Calculated properties

Task: estimate the r2SCAN-D4//ωB97X-D3(BJ) result for the gas-phase dissociative ionization e⁻ + SiCl3(dmae) → SiCl3 + dmae⁺ (rearranged) + 2 e⁻ (dmae: 2-dimethylaminoethoxo) (remark: not checked against measurements).
Answer: thermochemical reaction threshold ΔE(0 K) 9.74 eV

Q: What does B2GP-PLYP-D3(BJ)//ωB97X-D3(BJ) give for the gas-phase dissociative ionization e⁻ + WO2(OMe) → WO2⁺ + OCH3 + 2 e⁻ (remark: not checked against measurements)?
A: The thermochemical reaction threshold ΔE(0 K) is 13.56 eV.

Task: estimate the ωB97M-V//ωB97X-D3(BJ) result for the gas-phase dissociative electron attachment e⁻ + n-C3F7OCH3 → CH3OCF2CFCF3 + F⁻ (parent molecule: heptafluoropropyl methyl ether) (remark: not checked against measurements).
Answer: thermochemical reaction threshold ΔE(0 K) 1.67 eV

Task: estimate the ωB97M-V//ωB97X-D3(BJ) result for the gas-phase ion-pair formation e⁻ + Ru(CO)2(PMe3) → Ru(CO)(PMe3)⁻ + CO⁺ + e⁻ (remark: not checked against measurements).
Answer: thermochemical reaction threshold ΔE(0 K) 15.57 eV

Q: What does ωB97M-V//ωB97X-D3(BJ) give for e + YH2(OH) → OH + YH2+ + 2e (dissociative ionization, gas phase) (remark: not checked against measurements)?
A: The thermochemical reaction threshold ΔE(0 K) is 11.81 eV.

Q: What does r2SCAN-D4//ωB97X-D3(BJ) give for the gas-phase dissociative electron attachment e⁻ + Nb(O)Me3 → Nb(O)Me2⁻ + CH3 (remark: not checked against measurements; a ground state's spin is unsure)?
A: The thermochemical reaction threshold ΔE(0 K) is 2.05 eV.

Task: estimate the PBE0-D3(BJ)//ωB97X-D3(BJ) result for electron-impact cracking of SiHBr2I gas to SiBr2I⁺ + H + 2e⁻ (remark: not checked against measurements).
Answer: thermochemical reaction threshold ΔE(0 K) 10.98 eV

Q: What does PBE0-D3(BJ)//ωB97X-D3(BJ) give for the gas-phase dissociative electron attachment e⁻ + C6H5F → Ph + F⁻ (parent molecule: fluorobenzene) (remark: not checked against measurements)?
A: The thermochemical reaction threshold ΔE(0 K) is 2.15 eV.

Q: What does PBE0-D3(BJ)//ωB97X-D3(BJ) give for the gas-phase ion-pair formation e⁻ + Te(iPr)2 → Te(iPr)⁻ + iPr⁺ + e⁻ (remark: not checked against measurements)?
A: The thermochemical reaction threshold ΔE(0 K) is 7.66 eV.

Q: What does PBE0-D3(BJ)//ωB97X-D3(BJ) give for the gas-phase dissociative electron attachment e⁻ + NbF2 → NbF + F⁻ (remark: not checked against measurements)?
A: The thermochemical reaction threshold ΔE(0 K) is 3.23 eV.

Q: What does r2SCAN-D4//ωB97X-D3(BJ) give for the electron-attachment-induced fragmentation of vapor-phase SiHBr into SiBr⁻ and neutral H (remark: not checked against measurements)?
A: The thermochemical reaction threshold ΔE(0 K) is 1.46 eV.

Task: estimate the B2GP-PLYP-D3(BJ)//ωB97X-D3(BJ) result for the gas-phase ion-pair formation e⁻ + Sn(OH)(acac) → Sn(acac)⁺ + OH⁻ + e⁻ (acac: acetylacetonato) (remark: not checked against measurements).
Answer: thermochemical reaction threshold ΔE(0 K) 7.88 eV

Task: estimate the CCSD(T)//ωB97X-D3(BJ) result for electron-impact cracking of GeH3F gas to GeH3⁺ + F + 2e⁻ (remark: not checked against measurements).
Answer: thermochemical reaction threshold ΔE(0 K) 13.35 eV

Task: estimate the CCSD(T)//ωB97X-D3(BJ) result for Br⁻ formation from gaseous SiBrI2 by electron-induced ion-pair dissociation, leaving SiI2⁺ (remark: not checked against measurements).
Answer: thermochemical reaction threshold ΔE(0 K) 7.62 eV

Q: What does B2GP-PLYP-D3(BJ)//ωB97X-D3(BJ) give for the gas-phase dissociative ionization e⁻ + ReO2Me → Re(O)Me⁺ + O + 2 e⁻ (remark: not checked against measurements; a ground state's spin is unsure)?
A: The thermochemical reaction threshold ΔE(0 K) is 15.54 eV.

Q: What does PBE0-D3(BJ)//ωB97X-D3(BJ) give for the gas-phase dissociative ionization e⁻ + Se(NMe2)2 → Se(NMe2) + NMe2⁺ + 2 e⁻ (remark: not checked against measurements; a ground state's spin is unsure; the ion is taken intact, though it has a lower isomer)?
A: The thermochemical reaction threshold ΔE(0 K) is 10.38 eV.

Q: What does ωB97M-V//ωB97X-D3(BJ) give for electron-impact cracking of MoCl2(CO)2 gas to MoCl(CO)2⁺ + Cl + 2e⁻ (remark: not checked against measurements; a ground state's spin is unsure)?
A: The thermochemical reaction threshold ΔE(0 K) is 11.78 eV.

Q: What does ωB97M-V//ωB97X-D3(BJ) give for the gas-phase ion-pair formation e⁻ + Ru(PhEt) → Ru⁻ + PhEt⁺ + e⁻ (PhEt: ethylbenzene) (remark: not checked against measurements; an atom's spin-orbit lowering may be too small)?
A: The thermochemical reaction threshold ΔE(0 K) is 9.57 eV.

Task: estimate the B2GP-PLYP-D3(BJ)//ωB97X-D3(BJ) result for the gas-phase ion-pair formation e⁻ + SiMe2(OH) → SiMe(OH)⁺ + CH3⁻ + e⁻ (remark: not checked against measurements).
Answer: thermochemical reaction threshold ΔE(0 K) 10.33 eV

Task: estimate the r2SCAN-D4//ωB97X-D3(BJ) result for gas-phase OH⁺ formation via e⁻ + Sb(OH)3 → Sb(OH)2 + OH⁺ + 2e⁻ (remark: not checked against measurements).
Answer: thermochemical reaction threshold ΔE(0 K) 16.74 eV

Q: What does PBE0-D3(BJ)//ωB97X-D3(BJ) give for the gas-phase dissociative electron attachment e⁻ + PH2(NEt2) → PH2⁻ + NEt2 (remark: not checked against measurements)?
A: The thermochemical reaction threshold ΔE(0 K) is 1.47 eV.

Q: What does CCSD(T)//ωB97X-D3(BJ) give for the electron-attachment-induced fragmentation of vapor-phase CHF2O into HCOF⁻ and neutral F (parent molecule: difluoromethoxy radical) (remark: not checked against measurements)?
A: The thermochemical reaction threshold ΔE(0 K) is 1.71 eV.

Task: estimate the B2GP-PLYP-D3(BJ)//ωB97X-D3(BJ) result for the gas-phase dissociative ionization e⁻ + dmap → (CH3)2NCH2CHO + CH3⁺ + 2 e⁻ (parent molecule: 1-dimethylamino-2-propoxyl radical) (remark: not checked against measurements).
Answer: thermochemical reaction threshold ΔE(0 K) 10.04 eV

Q: What does r2SCAN-D4//ωB97X-D3(BJ) give for the gas-phase dissociative ionization e⁻ + WOCl4(NCMe) → WCl4(NCMe) + O⁺ + 2 e⁻ (NCMe: acetonitrile) (remark: not checked against measurements)?
A: The thermochemical reaction threshold ΔE(0 K) is 19.72 eV.